GeS, sheet by PBEsol (remark: doubtful) -> electron affinity χ 4.06 eV
Na3NbSe4(001) surface [I-43m, #217], 7.4 Å film by AM05 -> electron affinity χ 4.14 eV
AmCl3(0001) surface [P63/m, #176], 8.2 Å film by r2SCAN -> electron affinity χ 6.07 eV
Mo3S5Te, V_S (q = 0) (site 4 of 5) in a sheet, 27-atom cell by MS0 (remark: doubtful) -> electron affinity χ 4.18 eV
CdI2, Zn substituting for Cd in a sheet, 1 in 16 by HSE06 -> electron affinity χ 3.57 eV
AuInTe2(001) surface [I-42m, #121], 13.8 Å film by r²SCAN+SOC -> electron affinity χ 4.17 eV
SrGeF, (11-20) film, about 8 Å thick (on the ordered crystal's own axes), with Pb for the outermost Ge by r2SCAN -> electron affinity χ 3.10 eV
marcasite-type OsTe2(010) surface, 12.8 Å film by LDA -> electron affinity χ 4.81 eV
ScI3, Y_Sc in a sheet, 1 in 8 by HSE06 -> electron affinity χ 3.61 eV
GaS(100) surface [Pnnm, #58], 10.4 Å film by r²SCAN+D3(BJ) -> electron affinity χ 4.01 eV
BeHgS2(11-20) surface [R3m, #160], 7.5 Å film by LDA+SOC -> electron affinity χ 4.54 eV
α-UO3(10-10) surface [P-3m1, #164], 16.3 Å film by r2SCAN -> electron affinity χ 5.74 eV
AsSe2 [C2/m, #12], sheet, 3 layers by rVV10 -> electron affinity χ 4.60 eV
Mg2Zn3S4Se(100) surface [I-4m2, #119], 3.9 Å film by r²SCAN+D3(BJ) -> electron affinity χ 3.16 eV
CdZn2S3 [Imm2], (100) surface, 9.7 Å film by PBEsol -> electron affinity χ 3.96 eV
MgCuP(11-20) surface [P63mc, #186], 9.9 Å film by r²SCAN+rVV10 (remark: doubtful: the cells may differ in a second way, such as a distortion that only some of them made, so their differences needn't come from the stated change) -> electron affinity χ 3.12 eV
LaBiO3(10-11) surface [R-3, #148], 10.2 Å film by PBEsol -> electron affinity χ 3.03 eV
CaGe2As2 [R-3m, #166], sheet, 2 layers by r²SCAN+rVV10 -> electron affinity χ 3.74 eV
NaBeP(100) surface [P4/nmm, #129], 9.4 Å film by WC -> electron affinity χ 2.46 eV
Rb2CdCl2Br2(001) surface [I4/mmm, #139], 8.4 Å film by r2SCAN -> electron affinity χ 2.68 eV
LaScO3 [P-6m2], (11-20) surface, 11.9 Å film by HSE06 -> electron affinity χ 3.81 eV
Pb4SnS5(010) surface [C2/m, #12], 4.1 Å film by N12-SX -> electron affinity χ 2.69 eV
MgBeSe2(010) surface [Cm, #8], 3.8 Å film by PBEsol -> electron affinity χ 2.98 eV
SrSeO3(100) surface [P21/m, #11], 12.6 Å film by HSE06 -> electron affinity χ 0.73 eV